Calculated properties

MACE-MPA-0 (machine-learned potential) gives a Mn atom occupying a Mo lattice site (Mn_Mo) in tetragonal Ti2Mo2Rh (I4/mmm, tetragonal) (1 in 10) a substitution energy E_sub of 0.25 eV.

DFT-r2SCAN gives an orthorhombic Ta3Mo2Rh(010) slab (Cmmm, orthorhombic) (20.1 Å film) an electron work function of 4.80 eV.